First-principles data

Formula	Space group	Case	Theory	Largest principal self-force constant with all other atoms frozen [eV/Å²]	Second-largest eigenvalue of the single-atom Hessian (all other atoms frozen) [eV/Å²]	on-site IFC (softest axis, other atoms fixed) [eV/Å²]
monoclinic HfO2	P21/c	Si on Hf's site next to Ta on Hf's site, charge 0, C1 symmetry, atom: the defect's Si, with 3 O as neighbours	r²SCAN	33.3	25.5	20.4